Simulation summary

formula; functional; closest N(ads)–Ni(surf) contact [Å]; closest O(ads)–Ni(surf) contact [Å]; N-N bond length of the adsorbed species [Å]; adsorbate N–O bond length [Å]
adsorbed N2O on Ni(111); rev-vdW-DF2; 1.83; 1.93; 1.32; 1.34